First-principles data

compound, symmetry, system, theory, remark, result
4H-silicon carbide, "P6_3mc, No. 186", "iridium interstitial defect (Ir_{i}), net spin 1 μB at charge +2 and 0 μB at charge +1, in a metastable form at charge +2", HISS, one charge is never the lowest (negative U); this method missed its lab check, (+2/+1) charge transition level above the VBM 0.53 eV; (+2/+1) charge transition level below the CBM 3.15 eV
ferroelectric LiTaO3, R3c, Mg on Ta's site, HSE, the host's gap is unsure, (+1/0) charge transition level above the VBM 1.34 eV; (+1/0) charge transition level below the CBM 4.15 eV
tetragonal barium titanium oxide, -, cobalt replacing titanium (Co_{Ti}), r²SCAN with HSE06 band edges, the perfect host is probably unstable at 0 K; less sure for a partly filled d or f shell; the host's gap is unsure; this method missed its lab check, (+2/+1) charge transition level above the VBM 0.65 eV; (+2/+1) charge transition level below the CBM 2.65 eV; (-1/-2) charge transition level above the VBM 1.63 eV; (-1/-2) charge transition level below the CBM 1.68 eV
monoclinic ZrO2, P21/c, "F on O's site next to a vacancy of O, in its lowest form at each charge", HSE, not checked against measurements, "(0/-1) charge transition level above the VBM 5.09 eV; pressure coefficient of the (0/-1) charge transition level with respect to the valence band edge 6 meV/GPa; shift per unit pressure of the (0/-1) trap depth measured from the conduction band edge, E_C − E_T -9 meV/GPa"
wurtzite cadmium(II) sulfide, "P6_3mc, No. 186", hydrogen interstitial defect (H_{i}), DD-RSH-CAM, this method missed its lab check, (+1/-1) charge transition level above the VBM 2.55 eV; (+1/-1) charge transition level below the CBM 0.26 eV
"sulfur adatom on a single layer of GaS in vacuum, with no substrate", -, -, HSE, the same atoms are lower as another defect; a charge is only barely stable; such values missed their lab check, (0/-1) charge transition level above the VBM 3.17 eV; (0/-1) charge transition level below the CBM 0.07 eV; (0/-1) charge transition level relative to the vacuum level -3.61 eV
zinc-blende InAs, F-43m, Ba on In's site, DD-RSH-CAM, "not converged with the cell's size; spin-orbit coupling matters here, and is left out; this method missed its lab check", (+1/0) charge transition level above the VBM 0.30 eV; (+1/0) charge transition level below the CBM 0.23 eV
zinc-blende GeSi, -, platinum replacing germanium (Pt_{Ge}), HSE, "spin-orbit coupling matters here, and is left out; less sure for a partly filled d or f shell", (+1/0) charge transition level above the VBM 0.12 eV; (+1/0) charge transition level below the CBM 0.98 eV; (0/-1) charge transition level above the VBM 0.65 eV; (0/-1) charge transition level below the CBM 0.44 eV
V_Zr in free-standing monolayer 1T-ZrS2, -, -, r²SCAN+rVV10 with spin–orbit coupling, one charge is never the lowest in HSE06 (negative U); such values missed their lab check, (0/-1) charge transition level above the VBM 1.49 eV; (0/-1) charge transition level below the CBM 0.01 eV; (0/-1) charge transition level relative to the vacuum level -5.27 eV; (-1/-2) charge transition level above the VBM 0.92 eV; (-1/-2) charge transition level below the CBM 0.57 eV; (-1/-2) charge transition level relative to the vacuum level -5.83 eV
interstitial S inside the layer in free-standing monolayer WS2 (2H) under 2% biaxial tension, -, -, dielectric-dependent range-separated hybrid r²SCAN, the same atoms are lower as another defect; an unsure charge correction; such values missed their lab check, (0/-2) charge transition level above the VBM 2.53 eV; (0/-2) charge transition level below the CBM -0.11 eV; (0/-2) charge transition level relative to the vacuum level -3.79 eV
Ni atom adsorbed on the surface of a freestanding 1T-PtSe2 monolayer, -, -, r²SCAN+rVV10 with spin–orbit coupling, such values missed their lab check, (0/-1) charge transition level above the VBM 1.25 eV; (0/-1) charge transition level below the CBM 0.14 eV; (0/-1) charge transition level relative to the vacuum level -4.50 eV
N on Cl's site in free-standing monolayer ZrNCl (β), -, -, rev-vdW-DF2, such values missed their lab check, (0/-2) charge transition level above the VBM 1.42 eV; (0/-2) charge transition level below the CBM 0.49 eV; (0/-2) charge transition level relative to the vacuum level -5.46 eV
ZnInGaO4, R3m, Ir on Zn's site, r²SCAN with HSE06 band edges, "spin-orbit coupling matters here, and is left out; less sure for a partly filled d or f shell; an unsure finite-size correction; the host's gap may be too narrow", (+3/+2) charge transition level above the VBM 1.34 eV; (+3/+2) charge transition level below the CBM 1.69 eV
zircon-type hafnium orthosilicate, -, "silicon vacancy (V_{Si}), net spin 1 μB at charge -1 and 2 μB at charge -2, in a metastable form at charge -2", DD-r²SCAN, one charge is never the lowest (negative U), (-1/-2) charge transition level above the VBM 6.83 eV; (-1/-2) charge transition level below the CBM 1.76 eV
S_i within the layer of freestanding monolayer MoS2 (2H phase) under a biaxial compressive strain of 2%, -, -, r²SCAN+rVV10 with spin–orbit coupling, the same atoms are lower as another defect; such values missed their lab check, (+2/+1) charge transition level above the VBM -0.52 eV; (+2/+1) charge transition level below the CBM 2.44 eV; (+2/+1) charge transition level relative to the vacuum level -6.55 eV; (+1/0) charge transition level above the VBM 0.59 eV; (+1/0) charge transition level below the CBM 1.33 eV; (+1/0) charge transition level relative to the vacuum level -5.44 eV
cubic gallium(III) arsenide, -, "arsenic self-interstitial (As_{i}), in its lowest form at each charge", DD-r²SCAN, -, "(0/-1) charge transition level above the VBM 0.91 eV; pressure coefficient of the (0/-1) charge transition level with respect to the valence band edge 9 meV/GPa; shift per unit pressure of the (0/-1) trap depth measured from the conduction band edge, E_C − E_T 105 meV/GPa"